Calculated properties

Formula	Case	Method	Remark	C 1s CLS (zero at C attached to H, 2 C and Hf in gas-phase Hf(C5H5)(NMe2)3) [eV]
dried amorphous SiO$_2$ surface with strained, exposed Si and a free OH density of 1.4 nm⁻²	C atom (bonded to H, 2 C and Hf; one of 5 alike) of intact adsorbed HfCp(NMe2)3, at a coverage of 0.69/nm²	HSE06 ΔSCF on r2SCAN+rVV10 geometries	not checked against measurements; one small patch, and a learned potential made the glass; the surface is metastable, as it has a lower form; partly dissociated, with a bond stretched by over 18%	1.06